Simulation summary

compound  symmetry  case  method  remark  result
GeAsSe  Pnna  interstitial Ru  r²SCAN+rVV10  -  Ru–As nearest-neighbour bond length for charge +2 2.27 angstrom; Ru–As nearest-neighbour bond length for charge +1 2.27 angstrom; Ru–As nearest-neighbour bond length for charge 0 2.27 angstrom; Ru–As nearest-neighbour bond length for charge -1 2.29 angstrom; Ru–Ge nearest-neighbour bond length for charge -3 2.43 angstrom
α-diarsenic tritelluride  C2/m  interstitial ruthenium (Ru_i)  hybrid DFT (HSE06)  this charge state isn't settled  Ru–As nearest-neighbour bond length for charge +2 2.38 angstrom; Ru–As nearest-neighbour bond length for charge 0 2.43 angstrom; Ru–As nearest-neighbour bond length for charge -2 2.43 angstrom
In3AlAs4  P-43m  substitutional ruthenium impurity at the indium site (Ru_In), ordered phase of the alloy  r²SCAN+rVV10  -  Ru–As nearest-neighbour bond length for charge +1 2.38 angstrom; Ru displacement from the ideal lattice site, charge state +1 0.02 angstrom; Ru–As nearest-neighbour bond length for charge 0 2.40 angstrom; Ru displacement from the ideal lattice site, charge state 0 0.07 angstrom
CuAu-ordered GaAlAs2  -  substitutional ruthenium impurity at the aluminum site (Ru_Al), ordered phase of the alloy  DFT (r2SCAN)  this charge state isn't settled  Ru–As nearest-neighbour bond length for charge -1 2.39 angstrom; Ru displacement from the ideal lattice site, charge state -1 0.02 angstrom